Calculated properties

Task: estimate the r2SCAN meta-GGA result for LaMgO4Y in P4/nmm.
Answer: V/N 15.9 Å^3/atom